Task: estimate the r²SCAN on HSE06 geometries result for the (F$_{\mathrm{O}}$ + Hf$_{\mathrm{Si}}$) complex in quartz (silicon dioxide) (P3$_{2}$21, #154) (charge 0, spin 1/2, about C1 symmetry, nucleus: Hf with 3 O at 1.91 to 1.92 Å and 1 F at 1.99 Å, part of the defect, 2.94 Å from the atom with the most spin) (remark: this charge is never the stable one).
Answer: site spin magnetisation (Voronoi-cell integration) 0.147 electrons

Q: What does HSE06 on r²SCAN geometries give for an O atom (bonded to 3 In; 3.25 Å from the defect) at an O vacancy (charge 0; the missing O was bonded to 2 In and 2 Ga; nearest metals In at 1.9 Å, Ga at 1.9 Å, Ga at 2.4 Å, In at 2.4 Å and In at 3.6 Å) in In-Ga-Zn oxide (amorphous, 2:3:1 metal atomic ratio) (remark: such values missed their lab check; a learned potential made the glass)?
A: The ¹⁷O quadrupolar coupling constant C_Q is 5.73 MHz.

Q: What does r²SCAN+rVV10 give for Hf(NMe2)4 adsorbed on bare InAs(110) (coverage 0.64 per nm², intact)?
A: The Bader charge on the adsorbate (net, positive for electron loss) is 0.10 e and the vacuum energy level shift on adsorption is -0.94 eV.

Task: estimate the optB88-vdW//rev-vdW-DF2 result for the dissociation of adsorbed Si$_{2}$H$_{6}$ into adsorbed SiH$_{3}$SiH$_{2}$ and adsorbed H on the Si-terminated (011) surface of PtSi (b < a < c setting) precovered with 17.7 Pt per nm² (A = 1.58 nm²) (remark: the same calculation in rev-vdW-DF2 missed its lab check on clean surfaces' barriers; no saddle, as the path falls straight to the products; a reactant or product has no intact minimum).
Answer: E$_{max}$ of the proposed path vs. gas-phase reactant -0.25 eV